First-principles data

At the VASP (PBEsol) level, ZnO grown at 900 °C and anion share 1 with Na and Si doping concentrations of 10^15.9 and 10^16 cm⁻³ shows a Fermi level at room temperature of 0.420 eV, an acceptor ionization energy of 0.234 eV, a solid solubility as log10(atoms/cm³) of 17.31 and a dopant chemical potential relative to saturation of 0.477 eV.
At the VASP (PBEsol) level, GeO2, doped with 10^15.2 cm⁻³ Al, grown at 950 °C with anion share 1 and 10^−1 bar of hydrogen, annealed at 750 °C (remark: hydrogen from H2 or its compound with the anion, whichever gives it the lower chemical potential) shows a Fermi level at room temperature of 0.263 eV, an acceptor ionization energy of 0.112 eV and a dopant chemical potential relative to saturation of -2.10 eV.
At the DFT code (r²SCAN) level, GaN, doped with 10^15.8 cm⁻³ Mg, grown at 1100 °C with anion share 1 and 10^0 bar of hydrogen, annealed at 860 °C (remark: hydrogen from H2 or its compound with the anion, whichever gives it the lower chemical potential) shows a Fermi level at room temperature of 0.259 eV and an acceptor ionization energy of 0.218 eV.